First-principles data

| Crystal | System | Method | Remark | Cl···Mg distance in the product between the atoms meant to bond [Å] |
|---|---|---|---|---|
| MgF2(110) | ligand transfer F* + SiCl4 → Cl* + SiFCl3, which hands Cl to a top Mg atom (originally bonded to 5 F), 1.58 nm² cell | r2SCAN+rVV10 | the ligand ends on another atom | 3.77 |